Simulation summary

We ran G0W0@ωB97X-D3(BJ)//ωB97X-D3(BJ) on gaseous Sn(CH2Ph)Cl3 (name: (benzyl)trichlorotin) (remark: not checked against measurements) and found that its ionisation energy of occupied level 2, counted from the highest, degenerate levels grouped is 9.5 eV, its ionisation energy of occupied level 3, counted from the highest, degenerate levels grouped is 11.5 eV, its ionisation energy of occupied level 4, counted from the highest, degenerate levels grouped is 11.8 eV, its ionisation energy of occupied level 5, counted from the highest, degenerate levels grouped is 12.2 eV, its ionisation energy of occupied level 6, counted from the highest, degenerate levels grouped is 12.6 eV and its ionisation energy of occupied level 7, counted from the highest, degenerate levels grouped is 12.6 eV. We ran G0W0@ωB97X-D3(BJ)//ωB97X-D3(BJ) on gaseous Sn(iPr)(NMe2)3 (name: tris(dimethylamido)(isopropyl)tin) (remark: not checked against measurements) and found that its ionisation energy of occupied level 2, counted from the highest, degenerate levels grouped is 8.6 eV, its ionisation energy of occupied level 3, counted from the highest, degenerate levels grouped is 9.9 eV, its ionisation energy of occupied level 4, counted from the highest, degenerate levels grouped is 10.9 eV, its ionisation energy of occupied level 5, counted from the highest, degenerate levels grouped is 11.3 eV, its ionisation energy of occupied level 6, counted from the highest, degenerate levels grouped is 12.3 eV and its ionisation energy of occupied level 7, counted from the highest, degenerate levels grouped is 12.3 eV. We ran G0W0@ωB97X-D3(BJ)//ωB97X-D3(BJ) on gaseous GaMe2(OSiH3) (name: dimethyl(siloxo)gallium) (remark: not checked against measurements) and found that its ionisation energy of occupied level 2, counted from the highest, degenerate levels grouped is 10.9 eV, its ionisation energy of occupied level 3, counted from the highest, degenerate levels grouped is 11.2 eV, its ionisation energy of occupied level 4, counted from the highest, degenerate levels grouped is 12.4 eV, its ionisation energy of occupied level 5, counted from the highest, degenerate levels grouped is 13.1 eV, its ionisation energy of occupied level 6, counted from the highest, degenerate levels grouped is 13.1 eV and its ionisation energy of occupied level 7, counted from the highest, degenerate levels grouped is 14.3 eV. When gaseous AlCl2(OtBu) (name: (tert-butoxo)dichloroaluminium) is calculated with G0W0@ωB97X-D3(BJ)//ωB97X-D3(BJ) (remark: not checked against measurements), the ionisation energy of occupied level 2, counted from the highest, degenerate levels grouped is 12.0 eV, the ionisation energy of occupied level 3, counted from the highest, degenerate levels grouped is 12.2 eV, the ionisation energy of occupied level 4, counted from the highest, degenerate levels grouped is 12.5 eV, the ionisation energy of occupied level 5, counted from the highest, degenerate levels grouped is 12.6 eV, the ionisation energy of occupied level 6, counted from the highest, degenerate levels grouped is 12.9 eV and the ionisation energy of occupied level 7, counted from the highest, degenerate levels grouped is 13.5 eV. When gaseous GaHI2 (name: hydridodiiodogallium) is calculated with G0W0@ωB97X-D3(BJ)//ωB97X-D3(BJ) (remark: not checked against measurements), the ionisation energy of occupied level 2, counted from the highest, degenerate levels grouped is 10.0 eV, the ionisation energy of occupied level 3, counted from the highest, degenerate levels grouped is 10.1 eV, the ionisation energy of occupied level 4, counted from the highest, degenerate levels grouped is 10.6 eV, the ionisation energy of occupied level 5, counted from the highest, degenerate levels grouped is 11.4 eV, the ionisation energy of occupied level 6, counted from the highest, degenerate levels grouped is 12.0 eV and the ionisation energy of occupied level 7, counted from the highest, degenerate levels grouped is 15.3 eV. We ran G0W0@ωB97X-D3(BJ)//ωB97X-D3(BJ) on gaseous SbCl2(NEt2) (name: dichloro(diethylamido)antimony) (remark: not checked against measurements) and found that its ionisation energy of occupied level 2, counted from the highest, degenerate levels grouped is 10.1 eV, its ionisation energy of occupied level 3, counted from the highest, degenerate levels grouped is 11.1 eV, its ionisation energy of occupied level 4, counted from the highest, degenerate levels grouped is 11.5 eV, its ionisation energy of occupied level 5, counted from the highest, degenerate levels grouped is 12.0 eV, its ionisation energy of occupied level 6, counted from the highest, degenerate levels grouped is 12.6 eV and its ionisation energy of occupied level 7, counted from the highest, degenerate levels grouped is 12.7 eV.